Calculated properties

When the reaction Si-O + H2O → Si-OH + H-O of one molecule with one Si-O bond in phosphosilicate glass with one P to eight Si (modelled as Si32P4O74) (at one 1.65 Å bond picked for a low product, with the attacked Si bonded to 4 O, and the leaving O to 1 P and 1 Si at an angle of 130° to the bond, in the product) is calculated with r²SCAN+rVV10 (remark: the glass is a bond-switching model), the Bader charge on Si at the site of attack is 3.26 e, the Bader charge on the leaving O atom is -1.46 e, the Bader charge on the O atom of the molecule is -1.47 e and the partial charge (Bader) on the transferred H is 0.69 e.

We ran r²SCAN+rVV10 on the reaction Si-O + HCl → Si-Cl + H-O of one molecule with one Si-O bond in organosilica glass (SiCOH) with equimolar CH3 and Si (model composition Si₂₂C₂₂O₃₃H₆₆) (at one 1.61 Å bond picked as typical, with the attacked Si bonded to 3 O and 1 C, and the leaving O to 2 Si at an angle of 149° to the bond, before the molecule comes) (remark: the glass is a bond-switching model) and found that its Bader charge on Si at the site of attack is 3.15 e and its Bader charge on the leaving O atom is -1.65 e.

We ran r²SCAN+rVV10 on the reaction Si-O + HF → Si-F + H-O of one molecule with one Si-O bond in amorphous SiO2 (at one 1.63 Å bond picked as typical, with the attacked Si bonded to 4 O, and the leaving O to 2 Si at an angle of 126° to the bond, at the transition state) (remark: a learned potential made the glass; the highest of 2 saddles) and found that its Bader charge on Si at the site of attack is 3.27 e, its Bader charge on the leaving O atom is -1.56 e, its Bader charge on the F atom of the molecule is -0.80 e and its partial charge (Bader) on the transferred H is 0.69 e.

When the reaction Si-CH3 + NH3 → Si-NH2 + CH4 of one molecule with one Si-CH3 bond in amorphous Si₃₆N₂₂C₂₈H₅₄ (SiCN:H, [H] = 39 at.%) (at one 1.87 Å bond picked for a low transition state, with the attacked Si bonded to 2 N and 2 C, and the leaving C to 3 H and 1 Si at angles of 109°, 110° and 114° to the bond, before the molecule comes) is calculated with r²SCAN+rVV10 (remark: the glass is a bond-switching model), the Bader charge on Si at the site of attack is 2.90 e and the Bader charge on the leaving C atom is -0.70 e.

When the reaction Si-O + H2O → Si-OH + H-O of one molecule with one Si-O bond in OSG network (SiCOH) of composition Si₃₀C₁₀O₅₅H₃₀ with a third as many CH3 groups as silicon atoms (reacted configuration for one typical 1.62 Å bond, starting first shell of attacked Si: 4 O, of departing O: 2 Si, starting angle at O 132°) is calculated with r²SCAN+rVV10 (remark: the glass is a bond-switching model), the Bader charge on Si at the site of attack is 3.26 e, the Bader charge on the leaving O atom is -1.50 e, the Bader charge on the O atom of the molecule is -1.49 e and the partial charge (Bader) on the transferred H is 0.69 e.

When the reaction Si-CH3 + HBr → Si-Br + CH4 of one molecule with one Si-CH3 bond in OSG network (SiCOH) of composition Si₂₇C₁₈O₄₅H₅₄ with 1.5 silicon atoms per CH3 group (reactant complex at a single typical site: bond length 1.84 Å, Si under attack with 3 O and 1 C neighbors, departing C with 3 H and 1 Si neighbors at 110°, 112° and 112° to the bond) is calculated with r²SCAN+rVV10 (remark: the glass is a bond-switching model), the Bader charge on Si at the site of attack is 3.15 e, the Bader charge on the leaving C atom is -0.74 e, the Bader charge on the Br atom of the molecule is -0.19 e and the partial charge (Bader) on the transferred H is 0.20 e.

When the reaction Si-F + HBr → Si-Br + HF of one molecule with one Si-F bond in fluorosilicate glass (SiOF) with 7% F (modelled as Si36F8O68) (at one 1.57 Å bond picked as typical, with the attacked Si bonded to 1 F and 3 O, and the leaving F to 1 Si, with the molecule beside it, before it reacts) is calculated with r²SCAN+rVV10 (remark: the glass is a bond-switching model), the Bader charge on Si at the site of attack is 3.28 e, the Bader charge on the leaving F atom is -0.84 e, the Bader charge on the Br atom of the molecule is -0.13 e and the partial charge (Bader) on the transferred H is 0.17 e.

When the reaction Si-N + H2O → Si-OH + H-N of one molecule with one Si-N bond in silicon-rich hydrogenated amorphous silicon nitride (SiN:H) with 13% H (modelled as Si52N56H16) (at one 1.78 Å bond picked for a low transition state, with the attacked Si bonded to 3 N and 1 Si, and the leaving N to 3 Si at angles of 103° and 113° to the bond, before the molecule comes) is calculated with r²SCAN+rVV10 (remark: the glass is a bond-switching model), the Bader charge on Si at the site of attack is 2.72 e and the Bader charge on the leaving N atom is -2.29 e.